First-principles data

| crystal | space group | theory | result |
|---|---|---|---|
| SnCoCaO$_{4}$ | Imma, No. 74 | r2SCAN+U | Co 3d electron count per atom (filled states) 7.2; Co 3d-band center vs. VBM (occupied states) -2.47 eV; Sn 5s electron count per atom (filled states) 0.7; Sn 5s-band center vs. VBM (occupied states) -6.73 eV; Sn 5p electron count per atom (filled states) 0.9; Sn 5p-band center vs. VBM (occupied states) -4.38 eV |
| SnCa$_{2}$O$_{4}$ | P4$_{2}$/ncm, No. 138 | r2SCAN | average atomic basin volume of calcium from Bader analysis 12.4 Å³; average atomic basin volume of tin from Bader analysis 9.4 Å³; average atomic basin volume of oxygen from Bader analysis 15.2 Å³ |
| Pu$_{2}$LiCs$_{3}$S$_{6}$ | C2/m, No. 12 | HSE06 | calculated minimum direct band gap 1.83 eV |
| AuCaBaSi$_{3}$ | Fmmm, No. 69 | r2SCAN | elastic stiffness constant C$_{11}$ 172 GPa; elastic stiffness constant C$_{12}$ 26.2 GPa; elastic stiffness constant C$_{13}$ 46.5 GPa; elastic stiffness constant C$_{22}$ 105 GPa; elastic stiffness constant C$_{23}$ 26.5 GPa; elastic stiffness constant C$_{33}$ 168 GPa |